Simulation summary

Q: What does GGA-PBEsol give for Mn in fcc Cu: grain-boundary diffusion, Σ9 (221)[1-10] symmetric tilt (remark: the same calculation in r2SCAN missed its lab check; may depend on the cell's width)?
A: The activation energy difference relative to bulk diffusion, along the easiest direction is -0.93 eV and the ΔQ + E_seg for the direction of lowest activation energy, with ΔQ = Q_gb − Q_bulk is -0.97 eV.